{"compound": "VNb3Se6", "space_group": "P6322", "system": "neutral selenium vacancy", "method": "r2SCAN+rVV10", "change of the net moment by a vacancy [μB]": 0.03}
{"compound": "Cs2SiS3", "space_group": "C2/m", "system": "neutral Si vacancy", "method": "r2SCAN+rVV10", "change of the net moment by a vacancy [μB]": 0.00}
{"compound": "AgCuCa3", "space_group": "Pmc21", "system": "neutral copper vacancy", "method": "r2SCAN+rVV10", "change of the net moment by a vacancy [μB]": 0.00}
{"compound": "Sr2Pd7ZnP3", "space_group": "I-4m2", "system": "neutral Zn vacancy", "method": "r2SCAN meta-GGA", "change of the net moment by a vacancy [μB]": 0.00}
{"compound": "Pt2RbS3", "space_group": "R-3m", "system": "neutral sulfur vacancy", "method": "r2SCAN meta-GGA", "change of the net moment by a vacancy [μB]": 0.00}
{"compound": "ordered ZnSe0.8S0.2", "space_group": "R3m", "system": "neutral selenium vacancy", "method": "HSE06 hybrid DFT", "change of the net moment by a vacancy [μB]": 0.00}
{"compound": "Ti4Sr4O11", "space_group": "Amm2", "system": "neutral oxygen vacancy", "method": "r2SCAN meta-GGA", "change of the net moment by a vacancy [μB]": -1.68}
{"compound": "Cd5OS4", "space_group": "I-4", "system": "neutral cadmium vacancy", "method": "r2SCAN meta-GGA", "change of the net moment by a vacancy [μB]": 0.00}
{"compound": "IrRh3Bi4S4", "space_group": "R3", "system": "neutral sulfur vacancy", "method": "r2SCAN meta-GGA", "change of the net moment by a vacancy [μB]": 0.00}
{"compound": "Hf4N3", "space_group": "C2/m", "system": "neutral nitrogen vacancy", "method": "r2SCAN meta-GGA", "change of the net moment by a vacancy [μB]": 0.00}
{"compound": "NaAuTe", "space_group": "P63/mmc", "system": "neutral Na vacancy", "method": "r2SCAN meta-GGA", "change of the net moment by a vacancy [μB]": 0.00}
{"compound": "Ir6Ti2B", "space_group": "Fm-3m", "system": "neutral titanium vacancy", "method": "r2SCAN meta-GGA", "change of the net moment by a vacancy [μB]": 0.00}
{"compound": "Ba4Ir2O9", "space_group": "P321", "system": "neutral O vacancy", "method": "r2SCAN meta-GGA", "change of the net moment by a vacancy [μB]": 1.07}
{"compound": "Ru3WSc2", "space_group": "Cmmm", "system": "neutral tungsten vacancy", "method": "r2SCAN meta-GGA", "change of the net moment by a vacancy [μB]": 0.00}
{"compound": "Ti6ON5", "space_group": "C2/m", "system": "neutral nitrogen vacancy", "method": "r2SCAN meta-GGA", "change of the net moment by a vacancy [μB]": 0.00}
{"compound": "Nb6Mg3O11", "space_group": "P-3m1", "system": "neutral niobium vacancy", "method": "r2SCAN meta-GGA", "change of the net moment by a vacancy [μB]": 1}
{"compound": "defect chalcopyrite Ga2CdS4", "space_group": "I-4", "system": "neutral cadmium vacancy", "method": "r2SCAN meta-GGA", "change of the net moment by a vacancy [μB]": 0.00}
{"compound": "ScHf3N4", "space_group": "Cmmm", "system": "neutral N vacancy", "method": "r2SCAN meta-GGA", "change of the net moment by a vacancy [μB]": 0.00}
{"compound": "SmCuO2", "space_group": "R-3m", "system": "neutral O vacancy", "method": "r2SCAN meta-GGA", "remark": "4f moments left out", "change of the net moment by a vacancy [μB]": 0.00}
{"compound": "ordered MgTe0.2Se0.8", "space_group": "I-4m2", "system": "neutral selenium vacancy", "method": "r2SCAN+rVV10", "change of the net moment by a vacancy [μB]": 0.00}
{"compound": "TiHf2O6", "space_group": "P42/mnm", "system": "neutral oxygen vacancy", "method": "r2SCAN meta-GGA", "change of the net moment by a vacancy [μB]": 1.99}
{"compound": "HfSi2O6", "space_group": "C2/c", "system": "neutral oxygen vacancy", "method": "r2SCAN meta-GGA", "change of the net moment by a vacancy [μB]": 0.00}
{"compound": "tetragonal Y2Ge2O7", "system": "neutral oxygen vacancy", "method": "r2SCAN meta-GGA", "change of the net moment by a vacancy [μB]": 0.00}
{"compound": "Ti9C2N4", "space_group": "P-3c1", "system": "neutral N vacancy", "method": "r2SCAN meta-GGA", "change of the net moment by a vacancy [μB]": 0.00}